Computed values

Crystal	System	Theory	Calculated band gap Eg [eV]
anhydrite (anhydrous calcium sulfate)	biaxial ε∥ = -0.8%, (001) plane	r2SCAN	6.97